Simulation summary

formula & space group & method & real permittivity ε′ at 633 nm & imaginary part of the dielectric function at 633 nm \\
\hline
orthorhombic YMg$_5$Ag & Cmcm & r²SCAN & -16 & 18 \\
tetragonal BaSrMg$_2$Bi$_4$ & I4mm & r2SCAN+rVV10 & 8.0 & 3.4 \\